Computed values

Crystal	Space group	Case	Functional	Remark	Residual resistivity [μΩ cm]	Residual resistivity per defect concentration [μΩ cm per % of sites]
cubic rhodium aluminide	Pm-3m	random substitution of aluminum by rhodium, 2.8 defects per 100 lattice sites, i.e. 6% of the Al sublattice, static lattice, directionally averaged	r²SCAN + Kubo-Greenwood on PBEsol geometries	not checked against measurements; the extrapolation to zero broadening is over 20% unsure	122	43